Computed values

rhombohedral Y8GeSe3S3 (R-3m, No. 166), neutral S_i, 30-atom cell, chemical potentials of the pure elements by r2SCAN => formation enthalpy -4.67 eV